LC-ωPBE-D3(BJ)/SMD//B3LYP-D4 predicts that HF₂⁻-induced Si–N bond scission at the SiF₂-NH unit of the silicon nitride model ring SiF₂NH(SiH₂NH) in water (3 further explicit waters, etchant at 1 mol/L, associative path) (remark: this method missed its lab check; rough, as its top isn't a saddle; ωB97M-V's Si-N barriers are far below those from measured etch rates) has a ΔG‡(25 °C, largest rise from reactants or any earlier minimum) of 32.5 kJ mol⁻¹ and a log10(k_Eyring/s⁻¹) per bond at 25 °C with 1 mol/L etchant of 7.1. LC-ωPBE-D3(BJ)/SMD//B3LYP-D4 predicts that the hydrolytic Si-O bond cleavage in Si(SiH₃)₃-OH, representing silicon, by water in water (3 further explicit waters, in pure water, associative path) (remark: this method missed its lab check) has a ΔG‡(25 °C, largest rise from reactants or any earlier minimum) of 103.4 kJ mol⁻¹ and a log10(k_Eyring/s⁻¹) per bond at 25 °C in pure water of -5.3. DLPNO-CCSD(T)/CBS//B3LYP-D4 plus ωB97M-V/SMD solvation predicts that the aqueous reaction Si(NH₂)₂(OH)-OSiH₃ + H2O (Si-O bond cleavage, silicon oxynitride cluster model) (3 further explicit waters, in pure water, a second alternative to the lowest path found, associative path) (remark: this method missed its lab check) has a ΔG‡(25 °C, largest rise from reactants or any earlier minimum) of 75.9 kJ mol⁻¹. ωB97M-V/SMD//B3LYP-D4 gives Si-N bond breaking in silicon nitride (modeled by the cluster Si(NHSiH₃)(NH₂)₂-NHSiH₃) by an aqueous etchant of HF plus HCl (3 further explicit waters, etchant at 1 mol/L, its parts already together, an alternative to the lowest path found, associative path) (remark: this method missed its lab check; ωB97M-V's Si-N barriers are far below those from measured etch rates) a ΔG‡(25 °C, largest rise from reactants or any earlier minimum) of 31.7 kJ mol⁻¹. PBE0-D3(BJ)/SMD//B3LYP-D4 predicts that the aqueous cleavage of the Si-O bond of Si(CH3)(OH)2-OSiH3 (a cluster model of a low-k organosilicate) by HF2⁻ (4 further explicit waters, etchant at 1 mol/L, associative path) (remark: this method missed its lab check) has a ΔG‡(25 °C, largest rise from reactants or any earlier minimum) of 56.7 kJ mol⁻¹ and a log10(k_Eyring/s⁻¹) per bond at 25 °C with 1 mol/L etchant of 2.9. r2SCAN-D4/SMD//B3LYP-D4 gives Si–N bond cleavage in water of the SiON model cluster Si(OSiH₃)₂(NH₂)–NHSiH₃ by OH⁻ accompanied by N(CH₃)₄⁺ (3 further explicit waters, etchant at 1 mol/L, its parts already together, associative path) (remark: this method missed its lab check; probably overstates the barrier, as another protonated group would leave first; ωB97M-V's Si-N barriers are far below those from measured etch rates) a ΔG‡(25 °C, largest rise from reactants or any earlier minimum, incl. off-path) of 44.4 kJ mol⁻¹ and a lg(k/s⁻¹) per bond from Eyring theory at 25 °C and c(preassociated etchant) = 1 mol/L of 5.0. ωB97M-V/SMD//B3LYP-D4 gives the aqueous etch step in which H2O cleaves the Ge-Ge bond of GeH(OH)₂-GeH₃ (cluster model of Ge) with assistance from NH₃ (3 further explicit waters, etchant at 1 mol/L, associative path) (remark: this method missed its lab check; ωB97M-V's barriers for Ge and SiGe are far above those from measured etch rates) a ΔG‡(25 °C, largest rise from reactants or any earlier minimum) of 107.7 kJ mol⁻¹, a log10(k_Eyring/s⁻¹) per bond at 25 °C with 1 mol/L etchant of -6.1 and a log k_2 (Eyring, per bond, k_2 in M⁻¹ s⁻¹, 25 °C, infinite dilution) of -6.1. PBE0-D3(BJ)/SMD//B3LYP-D4 gives the aqueous cleavage of the Si-O bond of SiF3-OSi(OH)3 (a cluster model of SiO2) by HF2⁻ (1 further explicit water, etchant at 1 mol/L, associative path) (remark: this method missed its lab check; with so few waters the barrier may be far off) a ΔG‡(25 °C, largest rise from reactants or any earlier minimum) of 44.1 kJ mol⁻¹ and a log10(k_Eyring/s⁻¹) per bond at 25 °C with 1 mol/L etchant of 5.1. ωB97M-V/C-PCM//B3LYP-D4 predicts that the reaction in which H₂O₂ in water oxidizes the germanium–silicon bond of the SiGe model cluster GeF₃-SiH₃ (3 further explicit waters, etchant at 1 mol/L, multistep oxidation) (remark: this method missed its lab check; ωB97M-V's barriers for Ge and SiGe are far above those from measured etch rates) has a ΔG‡(25 °C, largest rise from reactants or any earlier minimum, incl. off-path) of 67.4 kJ mol⁻¹ and a log10(k_Eyring/s⁻¹) per bond at 25 °C with 1 mol/L etchant of 1.0. LC-ωPBE-D3(BJ)/SMD//B3LYP-D4 predicts that Si-O bond breaking by OH⁻(aq) in SiO₂ modeled as a SiF₃-OSi(OH)₃ cluster (4 further explicit waters, etchant at 1 mol/L, an alternative to the lowest path found, associative path) (remark: this method missed its lab check; the vibrations don't confirm a saddle) has a ΔG‡(25 °C, largest rise from reactants or any earlier minimum) of 63.6 kJ mol⁻¹. PBE0-D3(BJ)/SMD//B3LYP-D4 predicts that H₃O⁺-promoted hydrolysis of the Si–O bond in the Sn silicate model cluster Si(OH)₃-OSn(OH)₃ in water (3 further explicit waters, etchant at 1 mol/L, an alternative to the lowest path found, associative path) (remark: this method missed its lab check; the metal has fewer neighbors than in many solids, so may react far more easily than its film; the metal may hold too few waters; forms with a further bridge, which can be much lower, were left out) has a ΔG‡(25 °C, largest rise from reactants or any earlier minimum) of 65.1 kJ mol⁻¹. PBE0-D3(BJ)/SMD//B3LYP-D4 predicts that the aqueous cleavage of the Si-C bond of SiH-CH2 at a corner of the cage Si4(CH2)6, whose other corners bear H (a cluster model of SiC) by HF (3 further explicit waters, etchant at 1 mol/L, an alternative to the lowest path found, dissociative path) (remark: this method missed its lab check) has a ΔG‡(25 °C, largest rise from reactants or any earlier minimum) of 194.1 kJ mol⁻¹.